Computed values

NiPtCoFe (space group P4mm), (110) facet, 7.3-Å-thick slab by DFT (r2SCAN) -> density of states within about 0.2 eV of the Fermi level 0.803 states/eV per atom, spin polarisation near the Fermi level -54.96 %, largest spin moment on one atom 3.204 μB